* Ag4 Ba2 Ge3 Sn1 in No. 115, neutral barium vacancy, 30-atom cell, from the pure elements: SevenNet-l3i5 (machine-learned potential) ΔEf 3.14 eV
* Al1 Mn2 W1 (110) in No. 225, 8.3 Å film: DFT (LDA) electronic density of states near the Fermi level (within about 0.2 eV) 0.885 states/eV per atom, spin polarisation near the Fermi level -21.40 %, largest single-site spin moment (m_max) 1.813 μB
* SbSeCl in P3m1: DFT-r2SCAN calculated smallest valence-to-conduction band gap at the same k-point 1.145 eV
* wolframite-type MgWO4, yttrium-on-tungsten substitution, 1 in 8: vdW-DF-cx net spin magnetization integrated over the cell 3 μB, largest single-site spin moment (m_max) 0.732 μB
* Cu2C3S3 in P-1: DFT-HSE06 electronic density of states near the Fermi level (within about 0.4 eV) 0.112 states/eV per atom
* Fe1 Ga3 in No. 136, sodium-on-gallium substitution (3-fold site), 1 in 24: DFT-PBEsol net spin magnetization integrated over the cell 1.999 μB, largest single-site spin moment (m_max) 1.280 μB
* Hf1 P2 Y1 (11-20) in No. 166, 3.8 Å film: DFT-HSE06 calculated band gap 0.00 eV
* Ga4 Rh3 in No. 166, neutral rhodium vacancy (11-fold site), 28-atom cell, Rh-rich: DFT-PBEsol ΔEf 1.44 eV
* SrY4Se5 in C2/m, (110) surface, 7.7 Å film: DFT-HSE06 (remark: doubtful: it includes the strain energy of another functional's geometry) γ_surf 0.88 J/m²
* Ag7 Co9 in No. 156, nickel-on-cobalt substitution (site 8 of 9), 3.7% Ni: DFT-r2SCAN electronic density of states near the Fermi level (within about 0.4 eV) 0.661 states/eV per atom, spin polarisation near the Fermi level -60.05 %, net spin magnetization integrated over the cell 49.33 μB, largest single-site spin moment (m_max) 1.995 μB
* As1 Ga4 N1 P2 (11-20) in No. 156, 9.3 Å film: r²SCAN+D3(BJ)+SOC (remark: doubtful: it includes the strain energy of another functional's geometry) γ_surf 0.48 J/m²
* Cr1 Ir1 Mn1 Si1 in No. 216, arsenic-on-silicon substitution, 1 in 8: PBEsol+DMFT largest persistent d-electron local moment in the paramagnet 3.373 μB, largest unscreened (instantaneous) d-shell local moment 3.573 μB